[PBEsol on HSE06 geometries] ordered Hf0.5Zr0.5O2 [Pc, no. 7], carbon–carbon complex (C_{O}–C_{O}), polar orthorhombic phase, Hf and Zr in alternate (001) planes, charge +1, spin 1/2, on the O site with 2 Hf and 2 Zr at a mean 2.19 Å and the O site with 2 Hf and 2 Zr at a mean 2.19 Å, about C1 symmetry, nucleus: Zr with 5 O at 2.04 to 2.25 Å and 2 C at 2.24 to 2.27 Å, 2.24 Å from the atom with the most spin (remark: hardly checked against measurements for such a metal; this charge is never the stable one; much of the isotropic part may be the PAW potential's error; the isotropic part is numerically unsure by about 3 MHz; the orbital term is left out, and may be large; the isotropic part lacks core polarization): isotropic ⁹¹Zr hyperfine coupling a = 24.4 MHz
[r2SCAN on HSE06 geometries] monoclinic ZrO2, lanthanum–vacancy complex (La_{Zr}–V_{O}), charge -2, spin 1/2, on the O site with 3 Zr at a mean 2.09 Å, about C1 symmetry, nucleus: Zr with 7 O at 2.11 to 2.26 Å, 3.27 Å from the atom with the most spin (remark: hardly checked against measurements for such a metal; much of the isotropic part may be the PAW potential's error; the isotropic part is numerically unsure by about 3 MHz; the orbital term is left out, and may be large; the isotropic part lacks core polarization; in a test radical the isotropic part was over 25% off the all-electron value): isotropic ⁹¹Zr hyperfine coupling a = 20.7 MHz